DFT results

crystal	symmetry	case	theory	remark	result
MnLiKCl6	#149	-	GGA-PBEsol	-	E_f -1.39 eV per atom
Ga5InP6	#25	-	GFN1-xTB (tight binding)	-	B0 72 GPa
InAuHf	#187	Cu_Au center, 1 in 12	HISS	doubtful	mean density of states in a window of roughly ±0.4 eV centred on EF 0.351 states/eV per atom
Cd3MgS3Se	#6	-	r²SCAN	-	lattice parameter along the a axis 6.772 angstrom; lattice parameter b 4.170 angstrom; length of lattice vector c 7.226 angstrom
Ga3AlPt4Mg2	#42	-	GGA-PBEsol	-	volume 16.6 Å³/atom
Ag2RhMg3	-	(101) surface slab, about 9 Å thick (on the ordered crystal's own axes), with Cd for the outermost Ag	HSE	-	calculated VBM–CBM gap 0.00 eV
AuPdCo2La4C2	#139	-	GGA-PBEsol	-	mean density of states in a window of roughly ±0.4 eV centred on EF 0.568 states/eV per atom; polycrystalline shear modulus in the Voigt-Reuss-Hill approximation 38.77 GPa; Hill-averaged Young's modulus 103.5 GPa; largest normal-mode wavenumber at the simulation cell's Brillouin-zone center 813.5 1/cm; Poisson's ratio (Voigt–Reuss–Hill average) 0.335; longitudinal wave speed cL in a polycrystal 4.331 km/s
MoTi4C4(100)	#87	6.8 Å film	HSE	doubtful: it includes the strain energy of another functional's geometry	surface energy γ 2.70 J m-2
NiCuO2(100)	#12	12.1 Å film	TASK	-	net magnetization 0.69 μ_B/atom
Zr3Hf2Se10	#12	freestanding sheet, 1 layer	HSE06+D3	-	calculated minimum vertical band gap 1.233 eV
Hf4N5	#87	neutral V_N center (4-fold site), 36-atom cell	r²SCAN	-	mean density of states in a window of roughly ±0.4 eV centred on EF 0.236 states/eV per atom
6H-perovskite Ru2CaBa3O9	-	-	r²SCAN+rVV10	not the ground state	highest spin magnetic moment among all atomic sites 1.118 μB
NbSr2N3	#15	-	HSE	-	shortest interatomic distance 1.877 angstrom
Ir5TiMg2B2	#127	N_B center, 1 in 8	r²SCAN+SOC	-	mean density of states in a window of roughly ±0.4 eV centred on EF 0.201 states/eV per atom
scotlandite (lead sulfite)	-	(010) surface plane, 10.6 Å film	HSE06@PBE	-	calculated minimum vertical band gap 4.147 eV
Mg2BaSi2	#139	K_Ba center, 1 in 5	r²SCAN	-	lattice parameter along the a axis 4.649 angstrom; length of lattice vector c 11.00 angstrom; average nearest-neighbor distance at the 16-coordinate dopant site 3.548 angstrom; relative change in mean atomic volume -0.333 %
GaIn5P5As	#156	C_P center (site 4 of 5), 1 in 20	r²SCAN	-	substitution energy 3.24 eV
PbCuAsO4	#2	neutral Cu_Pb center, 28-atom cell	r²SCAN+rVV10	-	total magnetization of the cell 1 μB; highest spin magnetic moment among all atomic sites 0.503 μB
Bi2Zn2Ba	#139	-	HSE	-	mean density of states in a window of roughly ±0.4 eV centred on EF 0.203 states/eV per atom
SnPb2S2Te(10-10)	#164	7.4 Å film	GGA-PBEsol	-	electron affinity χ 3.92 eV
CuRhF6	R-3	neutral Rh-on-Cu antisite, 32-atom cell	r²SCAN-L	-	total magnetization of the cell 6 μB; highest spin magnetic moment among all atomic sites 0.882 μB
AuCsTe2Se(010)	#15	13.2 Å film	r²SCAN	-	E_vac − E_VBM 4.08 eV
WLiFrO4	#82	neutral V_Li center, 28-atom cell	TASK	-	total magnetization of the cell 1.001 μB; highest spin magnetic moment among all atomic sites 0.088 μB
Zn3CdS2Te2	#6	neutral V_S center (next to 2 Cd and 2 Zn), 32-atom cell, from the pure elements	PET-OMat-S (machine-learned potential)	-	E_form 2.59 eV
La4SiGeBr4	#10	-	EV93	doubtful	directional harmonic mean hole mass ⟨1/mh*⟩⁻¹ 0.951 m_e
In2Ba4O	#11	S_O center, 1 in 4	r²SCAN	doubtful	substitution energy 1.90 eV
Y2Ge3	#12	-	GGA-PBEsol	-	volume 21.0 Å³/atom
Co3Fe5B8	#25	Mn_Fe center (site 2 of 5), 20% Mn	GGA-PBEsol	-	lattice parameter along the a axis 2.836 angstrom; lattice parameter b 2.981 angstrom; length of lattice vector c 14.58 angstrom; average nearest-neighbor distance at the 7-coordinate dopant site 2.142 angstrom; relative change in mean atomic volume 0.622 %
Ta3Ge2(100)	#127	13.6 Å film	HSE	doubtful: it includes the strain energy of another functional's geometry	surface energy γ 2.18 J m-2
Li2ScRhO4	P2/m	Cd substituting for Li (site 2 of 2), 1 in 8	GGA-PBEsol	-	lattice parameter along the a axis 5.045 angstrom; lattice parameter b 3.114 angstrom; length of lattice vector c 5.349 angstrom; average nearest-neighbor distance at the 6-coordinate dopant site 2.250 angstrom; relative change in mean atomic volume 5.380 %
CuAgRb2Br4Cl2	#139	Te_Cl center, 1 in 8	HSE	doubtful	calculated max. energy gap near EF 0.429 eV; total magnetization of the cell 0.998 μB
Sn3ZnMgO8	#8	neutral V_Sn center (site 2 of 2), 26-atom cell	r²SCAN	-	calculated max. energy gap near EF 1.367 eV; calculated energy gap between occupied and unoccupied states 0.315 eV